| Formula | Space group | Theory | Formation energy [eV/atom] |
|---|---|---|---|
| TeSe | P4/mmm | DFT-PBEsol | 0.05 |